Computed values

Compound & Space group & System & Theory & Remark & Result & expt. \\
\hline
SbOF & P212121 & - & r²SCAN+D4 & - & ρ 5.07 g cm⁻³; formation energy ΔE_cp relative to the most competing phases 37 meV/atom & - \\
orthorhombic ZnBeP₂ON₄(010) slab & Cmc2₁ & - & r²SCAN & - & surface energy 1.84 J m⁻² & - \\
Sr21La6O26 & Immm & (103) surface & r²SCAN & - & surface energy 0.75 J m⁻² & - \\
Co13Al11 & P4/mmm & - & r²SCAN & - & ρ 6.46 g cm⁻³; formation energy ΔE_cp relative to the most competing phases 21 meV/atom; cohesive energy E_c 4.68 eV per atom; total density of states (TDOS) at E_F 0.30 per eV per atom & - \\
tetragonal CuAu₃Ga₂Al₂Te₈ & P4̄ & temperature: 600, bands: hse06, carriers: holes, doping: 19 & perturbation theory (r²SCAN) & - & ε_inf specified in the AMSET settings 12.0 & - \\
CoBe6 & R-3 & - & LDA & - & E_form -0.10 eV per atom & - \\
tetragonal AgThNTe & P4/nmm & gap: HSE06, wavelength: 795, thickness: 500 & an independent-particle absorption spectrum (r²SCAN, shifted to HSE06's gap) & - & computed offset of the absorption edge above E_g 0.09 eV; optical constant n at 795 nm 3.20; Δn(795 nm) 0.095 & - \\
trigonal KGa₅N₅H(011̄1) slab & P3m1 & - & r²SCAN & may be polar & surface energy 1.48 J m⁻² & - \\
MgZnIn4Ge2N8 & P1 & - & r²SCANh & - & volume 13.3 A^3/atom & - \\
diindium pentatelluride(I) & Cc & - & HSE & - & computed electronic band gap 1.33 eV & - \\
pyrite-type ferrous fluoride & - & - & r²SCAN & - & ρ 4.67 g cm⁻³; formation energy ΔE_cp relative to the most competing phases 33 meV/atom; cohesive energy E_c 4.48 eV per atom & FeF2 (P42/mnm): cohesive energy 4.29 eV per atom (heats of formation); FeF2 (rutile, P42/mnm): density 4.28 g/cm³ \\
rhombohedral Rh₃B₂ & R3̄c & spin-orbit: if heavy & phonons alone in r²SCAN, at 300 K & - & r2SCAN electron-phonon resistivity at room temperature, SOC-corrected where applicable 24.23 μΩ·cm; electronic mean free path ℓ at room temperature from r²SCAN, with any spin–orbit coupling correction included 5.5 nm & - \\
orthorhombic CsGd₂CuS₄ & Cmcm & - & r²SCAN+rVV10 & without scattering by spins & κ_lat along the a axis at room temperature from the phonon Boltzmann equation in r2SCAN 4.73 W/(m K); lattice contribution to the thermal conductivity along b at room temperature (Boltzmann transport, r2SCAN meta-GGA) 2.82 W/(m K); phonon thermal conductivity along the c axis at room temperature from r2SCAN Boltzmann transport calculations 2.91 W/(m K); isotope-pure κ_ph at room temperature, averaged over directions (BTE, r2SCAN) 3.52 W/(m K); κ_L along the highest-κ direction at room temperature (r2SCAN, BTE) 4.73 W/(m K) & - \\
monoclinic Sc₂OSe₂ & C2/m & - & r²SCAN+rVV10 & - & incompressibility 80 GPa & - \\
Sm11Rh4Hg9 & Cmmm & (110) surface & r²SCAN & - & vacuum work function 3.05 eV & - \\
orthorhombic ZnIn₃SnP₅ & C222 & - & HSE & - & computed electronic band gap 1.36 eV & - \\
tetragonal La₄Se₄I & I4/m & - & r²SCAN & - & total magnetic moment per atom 0.00 μ_B/atom & - \\
monoclinic InGa₂Se₄ & Cc & - & r²SCAN+rVV10 & - & total magnetic moment per atom 0.00 μ_B/atom & - \\
CoRu2B & Pnma & - & r²SCAN & - & maximum magnetic moment on an individual atom 1.49 μ_B; net magnetization 0.00 T; magnitude of the spin polarization at the Fermi level 0.00 %; ferromagnetic stabilization energy relative to the lowest competing magnetic order -18 meV per magnetic atom & - \\
tetragonal Ga₂SnBi₂ & I4/mmm & - & r²SCAN+rVV10 & - & total magnetic moment per atom 0.00 μ_B/atom & - \\
monoclinic Ca₂YC₆ & C2/m & - & r²SCAN & - & polarization contrast in reflectance at 633 nm 30 points; imaginary part of the interband dielectric function averaged over 800–2500 nm 3.5; mean absorption cross section per unit volume of a small sphere in water at wavelengths from 700 to 1350 nm 25.4 μm² per μm³; mean absorption cross section per unit volume of a small sphere in water at wavelengths from 400 to 700 nm 14.3 μm² per μm³ & - \\
tetragonal MnCr₂O₆ & P4₂/mnm & - & r²SCAN & - & ρ 5.03 g cm⁻³; formation energy ΔE_cp relative to the most competing phases 17 meV/atom; cohesive energy E_c 5.12 eV per atom; total density of states (TDOS) at E_F 0.13 per eV per atom & - \\
orthorhombic RhBO₃ & Cmcm & - & DD-RSH-CAM with spin-orbit coupling & - & computed electronic band gap 4.07 eV & - \\
orthorhombic In₄TeSe₂ & Pnnm & temperature: 600, bands: hse06, carriers: electrons, doping: 19 & strained cells' stresses (r²SCAN+rVV10) & - & longitudinal elastic constant c_l (input to AMSET) 57 GPa & - \\
orthorhombic YZr₂Ni₃InBi₂ & Imm2 & temperature: 900, bands: hse06, carriers: electrons, doping: 19 & r²SCAN's bands fitted to HSE06's (with spin-orbit coupling) & - & HSE06+SOC band gap of the bands used 0.35 eV & - \\
monoclinic Cd₂SiTe₂Se₂ & C2 & - & DD-RSH-CAM with spin-orbit coupling & - & computed difference between the lowest direct and fundamental band gaps (E_dir − E_g) in DD-RSH-CAM 0.05 eV & - \\
tetragonal Cs₂LiVO₄ & I4̄ & - & r²SCAN, static, by perturbation theory & - & static SHG d_max (parallel polarizations) 5.02 pm/V; static powder d_eff 3.67 pm/V & - \\
hexagonal CsPbSb & P6₃mc & - & r²SCAN+rVV10 & - & modulus of rigidity 12 GPa; Young's modulus of elasticity 29 GPa & - \\
2H-tantalum(IV) sulfide & - & - & r²SCAN+rVV10 & the magnetic order is undecided & maximum magnetic moment on an individual atom 0.30 μ_B; magnitude of the spin polarization at the Fermi level 52 % & - \\
cubic nitrosonium hexafluoroarsenate ((NO)(AsF₆)) & Pa3̄ & - & HSE & - & computed electronic band gap 5.02 eV & - \\
trigonal MgCd₄Ge₂Te₄Se₃ & P3m1 & - & r²SCAN+rVV10 & - & E_form -0.54 eV per atom & - \\
tetragonal BaCd₂Zn₂Se₄S & P4̄m2 & - & r²SCAN+rVV10 & - & E_form -1.08 eV per atom & - \\